Q: What does LAK give for ZrTiNSe (P-6m2)?
A: The theoretical bandgap energy is 0.00 eV.

Q: What does PET-OMat-S (machine-learned potential) give for Mo3As (Pm-3n) (constrained to the Nb3As lattice)?
A: The lowest ω_opt(Γ) (< 0 if imaginary) is 71.02 cm⁻¹.

Q: What does r2SCAN+SOC give for BaMgCu2Si2 (P-3m1)?
A: The cell volume per atom is 19.5 Å^3/atom.

Task: estimate the GAM result for MgK2ZnF6 (Fm-3m).
Answer: cell volume per atom 13.7 Å^3/atom

Q: What does r²SCAN give for Mg2ZnCd3Se4Te2 (Cm)?
A: The electron band mass is 0.13 m_e.

Q: What does PBEsol give for Ga3Al3N2Sb4 (P3m1) (remark: without LO-TO splitting)?
A: The highest Γ-point phonon frequency is 681 cm⁻¹.

Q: What does PET-MAD-S 1.6 (machine-learned potential) give for PbGe2SSeTe (I4mm) (remark: without LO-TO splitting)?
A: The highest Γ-point phonon frequency is 224 cm⁻¹.

Q: What does PET-OMAD-S (machine-learned potential) give for Ti6AuPd (Pm-3)?
A: The arithmetic mean of the Voigt and Reuss shear moduli is 64.73 GPa, the E_Hill is 167.2 GPa, the c11 is 224.6 GPa, the c12 is 88.65 GPa, the c44 is 62.64 GPa and the Hill-averaged Poisson ratio is 0.292.